First-principles data

rev-vdW-DF2 run on cubic Ba2YbReO6 [#225], neutral missing Yb atom (VYb), 40-atom supercell finished: N(E) within ~0.4 eV of E_F = 0.459 states/eV per atom
r2SCAN+D3(BJ)+SOC run on tetragonal BaLaTi2O5 [#123], K replacing Ba (KBa), site fraction 1/4 finished: N(E) within ~0.4 eV of E_F = 0.347 states/eV per atom
DFT-PBEsol run on trigonal Li2UN2 [#164], neutral Li-on-U antisite (LiU), 30-atom supercell finished: N(E) within ~0.4 eV of E_F = 0.674 states/eV per atom, degree of spin polarisation around E_F = 50.07 %, total spin magnetic moment of the cell = 6.779 μ_B, largest local magnetic moment (spin contribution) = 1.392 μ_B
DFT-PBEsol run on rhombohedral Hf2TaAlC3 [#160], neutral C-on-Al antisite (CAl), 28-atom supercell finished: N(E) within ~0.4 eV of E_F = 0.316 states/eV per atom
DFT-PBEsol run on orthorhombic SnGe2 [#25], In replacing Sn (InSn) (site 2 of 4), site fraction 1/8 finished: N(E) within ~0.4 eV of E_F = 0.119 states/eV per atom
DFT-PBEsol run on cubic Mg2VO4 [#227], Cu replacing Mg (Cu_{Mg}), site fraction 1/8 finished: N(E) within ~0.4 eV of E_F = 0.342 states/eV per atom, degree of spin polarisation around E_F = 97.23 %, total spin magnetic moment of the cell = 3 μ_B, largest local magnetic moment (spin contribution) = 0.729 μ_B
DFT-r2SCAN run on MAX-phase Ti2GaN, Pb replacing Ti (PbTi), dopant: Pb, 25% finished: N(E) within ~0.4 eV of E_F = 0.449 states/eV per atom
DFT-r2SCAN run on CrTi2ZrN4 [P4/mmm], neutral N vacancy (next to 4 Ti and 2 Zr), 32-atom cell finished: N(E) within ~0.4 eV of E_F = 0.394 states/eV per atom, degree of spin polarisation around E_F = 7.83 %, largest local magnetic moment (spin contribution) = 2.744 μ_B